Simulation summary

gamma-yttrium pyrosilicate, O vacancy, at (0, 0, 0), Wyckoff 2a by DFT-HSE06 (remark: further charges may be stable) => transition level above valence band (+2/0) 3.85 eV, transition level below conduction band (+2/0) 2.88 eV
14H-silicon carbide(10-10) surface, terminated by Si2C2 (out of Si5C5) over Si4C4 (out of Si5C5) and Si4C4, from the bulk band edges by DFT-HSE06 => electron affinity 3.5 eV [experimental value: SiC (4H, P63mc): electron affinity 3.2 eV]
tristrontium silicate(100) surface in I4/mcm, terminated by Sr over 2 O, from the bulk band edges by DFT-HSE06 => ionization potential 4.4 eV
Ag3As0.75P0.25O4 in P-43n, random-alloy phase by DFT-r2SCAN (remark: The cell didn't keep the structure that is given, since the atoms of one kind of site moved 0.27 Å together, so its values are those of a distorted form) => formation energy -0.9 eV per atom